hybrid DFT (HSE06) predicts that the Be<sub>Si</sub> defect in zinc-blende SiC (3C polytype, charge 0, spin 1, about C2v symmetry) (remark: such values missed their lab check; not corrected for spin contamination; D's sign means little) has a spin-spin dipolar zero-field splitting parameter D of 1973 MHz and a magnitude of the spin-spin contribution to the fine-structure parameter E of 642 MHz.